First-principles data

Se1 Te1 W1 (P6₃mc, #186) was studied in DD-RSH-CAM with spin-orbit coupling, where its calculated minimum direct energy gap less the fundamental gap with the dielectric-dependent range-separated hybrid DD-RSH-CAM equals 0.30 eV.

Na2TiS3 (C2/m) was studied in DD-RSH-CAM, where its calculated minimum direct energy gap less the fundamental gap with the dielectric-dependent range-separated hybrid DD-RSH-CAM equals 0.20 eV.

Within DD-RSH-CAM with spin-orbit coupling, La3Bi5O8I4Cl4 (Cmm2) is found to have a calculated minimum direct energy gap less the fundamental gap with the dielectric-dependent range-separated hybrid DD-RSH-CAM of 0.02 eV.

Ag1 As1 Sr2 Te1 (P6₃/mmc, #194) was studied in DD-RSH-CAM with spin-orbit coupling, where its calculated minimum direct energy gap less the fundamental gap with the dielectric-dependent range-separated hybrid DD-RSH-CAM equals 0.00 eV.

Mg3 O1 Si1 (C2/c, #15) was studied in DD-RSH-CAM, where its calculated minimum direct energy gap less the fundamental gap with the dielectric-dependent range-separated hybrid DD-RSH-CAM equals 0.00 eV.

Within DD-RSH-CAM with spin-orbit coupling, ordered Mg₀.₂₅Zn₀.₇₅Te (I4̄2m, #121) is found to have a calculated minimum direct energy gap less the fundamental gap with the dielectric-dependent range-separated hybrid DD-RSH-CAM of 0.00 eV.

Within DD-RSH-CAM with spin-orbit coupling, Ag1 F8 Ta1 (Cmcm, #63) is found to have a calculated minimum direct energy gap less the fundamental gap with the dielectric-dependent range-separated hybrid DD-RSH-CAM of 0.00 eV.

Ca2PN3 (Cmce) was studied in DD-RSH-CAM, where its calculated minimum direct energy gap less the fundamental gap with the dielectric-dependent range-separated hybrid DD-RSH-CAM equals 0.04 eV.

Within DD-RSH-CAM, Al1 Li1 S2 (I4̄2d, #122) is found to have a calculated minimum direct energy gap less the fundamental gap with the dielectric-dependent range-separated hybrid DD-RSH-CAM of 0.00 eV.

Within DD-RSH-CAM with spin-orbit coupling, Cu1 Lu1 Se2 (Pnma, #62) is found to have a calculated minimum direct energy gap less the fundamental gap with the dielectric-dependent range-separated hybrid DD-RSH-CAM of 0.03 eV.

Within DD-RSH-CAM with spin-orbit coupling, chalcopyrite CuAlS2 (I-42d) is found to have a calculated minimum direct energy gap less the fundamental gap with the dielectric-dependent range-separated hybrid DD-RSH-CAM of 0.00 eV.

Al2 As4 Cd1 Ge1 (I4̄, #82) was studied in DD-RSH-CAM with spin-orbit coupling, where its calculated minimum direct energy gap less the fundamental gap with the dielectric-dependent range-separated hybrid DD-RSH-CAM equals 0.03 eV.